First-principles data

Fe2VF6 (space group P42/mnm) (temperature: 300, grain: 50) was studied in Boltzmann equation in r2SCAN+U, where its mean phonon Γ/ω at room temperature (r2SCAN+U BTE) equals 2.16 % and its coherence fraction κ_C/κ_L at room temperature (r2SCAN+U, BTE) equals 7.50 %. MoAlF6 (space group R-3, #148) (temperature: 300) was studied in Boltzmann equation in r2SCAN+U+rVV10, where its mean phonon Γ/ω at room temperature (r2SCAN+U BTE) equals 1.62 % and its coherence fraction κ_C/κ_L at room temperature (r2SCAN+U, BTE) equals 2.45 %.